Computed values

- cubic InAu₆O₈Cl [Fm-3m]: r²SCAN plasma frequency 2.01 eV, rms Fermi velocity 2.35 ×10⁵ m/s, resistivity times mean free path 29.9 ×10⁻¹⁶ Ω m²
- cubic Ga₂Mg₆N [Fm-3m]: r²SCAN plasma frequency 5.29 eV, rms Fermi velocity 7.03 ×10⁵ m/s, resistivity times mean free path 13.1 ×10⁻¹⁶ Ω m²
- LaScAl4 [R-3m]: r²SCAN plasma frequency 2.85 eV, rms Fermi velocity 3.07 ×10⁵ m/s, resistivity times mean free path 20.6 ×10⁻¹⁶ Ω m², lowest plasma frequency 2.84 eV, highest plasma frequency 2.87 eV, resistivity times mean free path along best axis 19.1 ×10⁻¹⁶ Ω m²
- tetragonal Zn₂Ni₄La [I4/mmm]: r²SCAN plasma frequency 3.86 eV, rms Fermi velocity 3.71 ×10⁵ m/s, resistivity times mean free path 12.9 ×10⁻¹⁶ Ω m², lowest plasma frequency 2.82 eV, highest plasma frequency 4.29 eV, resistivity times mean free path along best axis 10.6 ×10⁻¹⁶ Ω m²